DFT results

[r²SCAN-D4/SMD//B3LYP-D4] hydrolysis of the Ge–Si bond in the SiGe cluster model Ge(SiH3)(OH)F-SiH3 by H2O in aqueous solution, 3 additional explicit water molecules, pure water, associative mechanism (remark: this method missed its lab check; in ωB97M-V/SMD it lies below a neighboring minimum, so is no barrier from that side): G_rel of the 1st TS (Ge–O formation with 2-fold H transfer, 25 °C, separated reactants as reference) = 44.8 kJ/mol, relative free energy of TS3 (2 H transfers, 25 °C, isolated reactants = 0) = 130.1 kJ/mol